N6 Sc1 Ti5 in C2/m, V$_\text{N}^{0}$ (site 1 of 2), relative to the pure elements, supercell of 36 atoms by DFT-PBEsol -> formation energy E$_{f}$ 2.9 eV
As3 S2 Te1 Y6 in C2/m, V$_\text{S}^{0}$, relative to the pure elements, supercell of 36 atoms by PET-MAD-S 1.6 (machine-learned potential) -> formation energy E$_{f}$ 4.7 eV
HfTi6Sn4 in R-3m, neutral Hf vacancy, 44-atom cell, from the pure elements by r²SCAN-L (remark: doubtful: it includes the strain energy of another functional's geometry) -> formation energy E$_{f}$ 1.9 eV
Au3 Bi1 Sr2 in Fmmm, V$_\text{Au}^{0}$ (site 1 of 2), relative to the pure elements, supercell of 36 atoms by BEEF-vdW (remark: doubtful: it includes the strain energy of another functional's geometry) -> formation energy E$_{f}$ 0.8 eV
Hf1 Mg1 Mn1 Se4 in Imma, V$_\text{Mn}^{0}$, relative to the pure elements, supercell of 28 atoms by DFT-PBEsol -> formation energy E$_{f}$ 0.8 eV
Al3 Co3 Ti2 in P4mm, V$_\text{Co}^{0}$ (next to 2 Al, 6 Co and 4 Ti), relative to the pure elements, supercell of 32 atoms by DFT (LDA) (remark: doubtful: it includes the strain energy of another functional's geometry) -> formation energy E$_{f}$ 1.7 eV
Ga1 Mg2 Ti1 in P4/mmm, V$_\text{Ti}^{0}$, relative to the pure elements, supercell of 32 atoms by r²SCAN+rVV10 -> formation energy E$_{f}$ 1.3 eV
Cu4 Pd1 Pt4 in I4/mmm, H$_\text{i}^{0}$, relative to the pure elements, supercell of 27 atoms by SCAN+rVV10 (remark: doubtful: it includes the strain energy of another functional's geometry) -> formation energy E$_{f}$ 0.2 eV